DFT results

RPBE on r2SCAN geometries run on silicon (100) (clean p(2×2) buckled-dimer starting surface, added fluorine coverage 13.5 nm⁻²), one impact of a neutral 25 eV Ar atom, incident along the normal, aimed at a point 0.1 Å from the highest Si atom, on a line that passes 1.30 Å from F 0.8 Å above the top and 1.50 Å from F 0.6 Å above the top, slab at 0 K, at the moment of the greatest force on the projectile (remark: not checked against measurements; one trajectory, not a mean) finished: potential energy with respect to the substrate at rest and the projectile at infinite separation = 13.52 eV